Simulation summary

r²SCAN gives tantalum trialuminide (I4/mmm) (D022 lattice held at a constant hydrostatic tension of 2 GPa and strained in tension along [100], other stresses relaxed, stress and strain counted from the hydrostatically loaded state) (remark: past the first instability in r2SCAN) a ΔV/V0 at 13.8% tensile strain of 7.9 %, a ΔV/V0 at 15% tensile strain of 8.4 %, a ΔV/V0 at 15.6% tensile strain of 8.5 %, a ΔV/V0 at 16.2% tensile strain of 8.0 % and a ΔV/V0 at 17.5% tensile strain of 1.5 %.
r²SCAN gives a N-on-O substitution (N_O) in rhombohedral lanthanum aluminate (charge +3, C1 symmetry, further mode above the host's phonon bands: the 3rd highest of 3, largest on an O with 2 Al and 3 La as neighbours) a wave number within the harmonic approximation of 833 cm-1.
r2SCAN molecular dynamics predicts that the recoil ejection of O from the surface of initially clean TiN(100) in which N is replaced by 2 O, 11.2 per square nanometre (PKA: O with 2 O–Ti bonds to the surface, depth from topmost atom: 0.08 Å, E_PKA = 11.31 eV, direction: outward normal, cell: 0.71 nm², temperature: 0 K, one trajectory) has a restoring force on O at 56.5 fs of 0.65 eV/Å and a restoring force on O at 72.25 fs of 0.33 eV/Å.
optB88-vdW on rev-vdW-DF2 geometries predicts that an ordered monolayer of C6H6O (R-OH → RO* + ½ H2, R = phenyl) on bare RuAl(110) (3.19 molecules per nm², 2 per cell) (remark: not checked against measurements; r2SCAN+rVV10's magnetism here may be an artefact; a ring has leant over, and binds through its carbons) has a SAM formation energy per molecule vs the unfunctionalized surface and gas-phase precursor (negative if exothermic) of -1.53 eV.
DD-r2SCAN predicts that a vacancy on the N sublattice (V_N) in c-boron nitride (M_tot = 0 μ_B at q = +1, M_tot = 1 μ_B at q = 0) (remark: such barriers missed their lab check, and real ones can be far lower) has a non-radiative electron-capture barrier by Marcus theory, starting from charge state +1 of 0.14 eV.
r²SCAN gives an added fluorine atom in amorphous Ti35Al15N50 (average over structural realizations, fractional occupancy 0.5 at the lowest-energy site, at equilibrium in an ideal F2 atmosphere) (remark: not checked against measurements; a cell of the glass isn't fully settled; a most stable site has a host atom moved to another place, and a lower one may have been missed; a learned potential made the glass) a base-10 logarithm of the gas pressure in bar at 25 °C of -168.5, a base-10 logarithm of the gas pressure in bar at 100 °C of -132.9 and a base-10 logarithm of the gas pressure in bar at 400 °C of -69.8.
HSE06 on r2SCAN geometries gives an O atom (bonded to 3 In; 3.74 Å from the defect) at interstitial H (charge -1; as a hydroxyl; nearest metals In at 2.6 Å, In at 2.8 Å, In at 2.8 Å, In at 2.8 Å and In at 2.8 Å) in amorphous In-Zn oxide (In:Zn = 5:1) (remark: such values missed their lab check; a learned potential made the glass; it may ionize in a larger cell; metals trap two of the electrons, and in HSE06 such forms are almost never as stable as charge +1; includes a lasting rearrangement of the glass; the sign means little, as η is near 1) a NQCC C_Q for ¹⁷O of -2.71 MHz.
transition-state theory with Eckart tunneling on r2SCAN-D4//ωB97X-D3(BJ) predicts that the gas-phase ligand exchange BBr3 + SiCl4 → BBr2Cl + SiBrCl3 (remark: not checked against measurements) has a log10(k∞/cm³ molecule⁻¹ s⁻¹) at 100 °C of -34.0, a log10(k∞/cm³ molecule⁻¹ s⁻¹) at 200 °C of -29.9, a log10(k∞/cm³ molecule⁻¹ s⁻¹) at 300 °C of -27.3 and a log10(k∞/cm³ molecule⁻¹ s⁻¹) at 400 °C of -25.4.
r²SCAN gives near-interfacial V_O in an amorphous ZrO2/Al2O3 bilayer, both layers amorphous (distance to interface 1 = 0.0 Å, in a-Al2O3, neighbors 2 × Al, 1 × Zr, EF − E_VBM(a-ZrO2) = 0, μ from the O2 molecule) (remark: one site in one model; not converged with the cell's size; an unsure charge correction; not checked against measurements) a formation energy for a defect charge of +1 of 2.54 eV.
ωB97M-V//ωB97X-D3(BJ) predicts that the vapor-phase conversion of WBr5 to W(N(CH3)2)Br4 by protonolysis with HN(CH3)2 (byproduct HBr) (remark: this method missed its lab check on transition metals' reaction enthalpies; strong spin-orbit coupling is left out) has an enthalpy of reaction at 298 K of -39.7 kJ/mol, a reaction free energy ΔG at 100 °C and 1 bar of -33.7 kJ/mol, a reaction free energy ΔG at 200 °C and 1 bar of -31.8 kJ/mol, a reaction free energy ΔG at 300 °C and 1 bar of -30.2 kJ/mol and a reaction free energy ΔG at 400 °C and 1 bar of -28.6 kJ/mol.
rev-vdW-DF2 gives an ordered monolayer of the phosphonic acid C6H2F5O3P (R-PO(OH)2 → RPO3H* + ½ H2, R = pentafluorophenyl) on bare W(110) (4.04 molecules per nm², 2 per cell) a mean number of surface anchoring bonds of 3 per molecule and an average adsorbate–substrate bond length d(O–W) of 2.27 angstrom.
DD-PBE0 on HSE06 geometries predicts that a W-on-Hf substitution neighboring a Sr-on-Hf substitution (W_Hf–Sr_Hf) in ordered Hf0.5Zr0.5O2 (Pc) (polar orthorhombic phase, Hf and Zr in alternate (001) planes, charge +1, spin 1/2, about C1 symmetry, nucleus: Sr with 8 O at 2.31 to 3.04 Å, part of the defect, 2.32 Å from the atom with the most spin) (remark: this charge is never the stable one; the isotropic part lacks core polarization) has an isotropic ⁸⁷Sr hyperfine coupling constant of -18.9 MHz and a ⁸⁷Sr anisotropic hyperfine coupling b (A∥ = a + 2b) of -6.90 MHz.